optPBE-vdW gives As_i (q = 0) in InAl3As3Sb (space group R3m) (32-atom simulation cell) a calculated gap between filled and empty levels of 0.000 eV.
PET-MAD-S 1.6 (machine-learned potential) gives BeCdGe2As4 (space group I-4) a volume of 22.5 Å³/atom.
r2SCAN+D3(BJ) gives a 2D form of ZrTiI4 (space group Cm) (1-layer slab) a mean distance to the nearest neighbour of 2.859 Å, a height between the outermost atoms of 4.245 Å, a lattice constant a of 3.742 Å and a lattice constant b of 6.774 Å.
PET-OMat-S (machine-learned potential) predicts that Zn2SnSiAs4 (space group P1) has a formation energy of -0.15 eV/atom.
DFT-r2SCAN gives a (001) film of La4GeSb (about 9 Å thick (on the ordered crystal's own axes), with As for the outermost Sb) a work function of 3.13 eV.
LC-ωPBE gives Si3Ge2C3 (space group C2) (remark: doubtful: it includes the strain energy of another functional's geometry) an energy of mixing from Si5C3 and Ge5C3 in the I-42m structure of 33.37 meV/atom.
optB86b-vdW gives Hf_Zr in ZrNb2CN2 (space group P-3m1) (1 out of 4) a density of states within about 0.4 eV of the Fermi level of 0.389 states/eV per atom.
DFT-r2SCAN gives an YCuZn(10-10) slab (space group P-62m) (6.1 Å thin film) a calculated band gap of 0.00 eV.
DFT-PBEsol gives Sr_Eu in EuIrAl4Si2 (space group P4/mmm) (1 out of 4) a density of states within about 0.4 eV of the Fermi level of 0.484 states/eV per atom, a spin polarisation near the Fermi level of 47.80 %, a net spin moment of the cell of 20.31 μB and a largest spin moment on one atom of 6.738 μB.
PET-OMAD-S (machine-learned potential) gives Bi substituting for Sn (4-fold site) in Ca2Rh4GaSn3 (space group C222) (1 in 9) a substitution energy of 0.69 eV.
DFT-r2SCAN predicts that a ZrSbSe(100) slab (space group Immm) (3.8 Å thin film) has a density of states within about 0.2 eV of the Fermi level of 0.221 states/eV per atom.
DFT-r2SCAN predicts that Ag_Al in alpha2-trititanium aluminide (1 out of 6) has a substitution energy of 1.78 eV.
DFT-r2SCAN gives a NbW2(10-10) slab (space group P-3m1) (7.8 Å thin film) a surface energy of 3.55 J/m2.
optB86b-vdW predicts that a HfIr2Zn(110) slab (space group Fm-3m) (8.8 Å thin film) has a work function of 4.71 eV.
DFT-PBEsol predicts that Mn_Se (q = 0) in CuMn2InSe4 (space group I-42m) (32-atom cell, chemical potentials of the pure elements) has a formation energy of 3.66 eV.
MEAM (force field) gives Mn27Co2 (space group Cm) (far pair) an interaction energy of the pair (negative for attraction) of -0.350 eV.
GAM gives a neutral O vacancy in Ba2ZrFeO6 (space group I4/mmm) (30-atom cell, from the pure elements) (remark: doubtful: it includes the strain energy of another functional's geometry) a formation energy of 1.03 eV.
DFT-PBEsol predicts that a (100) film of Co3Pt4Ni2 (about 8 Å thick (on the ordered crystal's own axes), with Pd for the outermost Pt) has a mean distance to the nearest neighbour of 2.477 Å, a height between the outermost atoms of 6.435 Å and a distance from a replaced site to the nearest atom of the rest of the film of 2.514 Å.
HISS predicts that InSiTe3 (space group P-31m) has a calculated widest gap near the Fermi level of 1.265 eV and a calculated gap between filled and empty levels of 1.265 eV.
vdW-DF3-opt2 gives Nb_W (q = 0) in NbW (space group P4/nmm) (32-atom simulation cell) a density of states within about 0.4 eV of the Fermi level of 0.698 states/eV per atom.
DFT-HSE06 gives the (001) surface of NbRuP (space group Pnma) (3.6 Å film) a calculated band gap of 0.00 eV.
DFT-r2SCAN gives Au_Hf (4-fold site) in Hf3Si2 (space group P4/mbm) (1 out of 24) a substitution energy of 0.99 eV.
SOGGA gives TlSe-type InGaSe2 (space group I4/mcm) a density of states within about 0.4 eV of the Fermi level of 0.142 states/eV per atom.
DFT (LDA) gives the (100) surface of IrAl3 (space group Pnma) (10.6 Å film) a density of states within about 0.2 eV of the Fermi level of 0.467 states/eV per atom.
DFT-r2SCAN gives Va_Ir (q = 0) (site 2 of 3) in Y2Ir4GeSi3 (space group P-4m2) (30-atom cell, chemical potentials of the pure elements) a formation energy of 2.53 eV.
SCAN+rVV10 gives PbRuO3 (space group P2_1/m) a hole mass (harmonic mean over directions) of 0.580 m_e.
DFT (LDA) gives Hf substituting for Y (next to 4 Al and 4 Zn) in Y4ZnAl3 (space group P4/mmm) (25% Hf) a density of states within about 0.4 eV of the Fermi level of 0.534 states/eV per atom.
DFT-r2SCAN predicts that In_Ga (9-fold site) in CaNiGa6 (space group P4/mmm) (1 out of 24) has a substitution energy of 0.38 eV.
PET-MAD-S 1.6 (machine-learned potential) predicts that Va_Hg (q = 0) (site 3 of 5) in MgHg5SeTe5 (space group P1) (36-atom cell, chemical potentials of the pure elements) has a formation energy of 1.46 eV.
DFT-HSE06 predicts that a (0001)-oriented surface of hafnium digermanide (HfGe2) (space group P6_222) (16.3 Å thin film) has a work function of 3.80 eV.
DFT-r2SCAN predicts that the (010) surface of imiterite (Ag2HgS2) (space group P21/c) (7.9 Å film) has an electron affinity of 4.50 eV.
PET-MAD-S 1.6 (machine-learned potential) predicts that TlZnCl3 (space group C2/m) has a formation energy of -1.34 eV/atom.